1. a-Al$_2$SiO$_5$, reaction Si-O + NH3 → Si-NH2 + H-O of one molecule with one Si-O bond, for one 1.57 Å Si–O bond chosen for a low-energy transition state, attacked Si bonded to 4 O, leaving O bonded to 1 Si and 1 Al with a bond angle of 147°: PBE0-D3(BJ) on r2SCAN+rVV10 geometries (remark: a learned potential made the glass) computed gap of the cell at Γ (before the molecule comes) 6.51 eV, computed gap of the cell at Γ (with the molecule beside it, before it reacts) 6.35 eV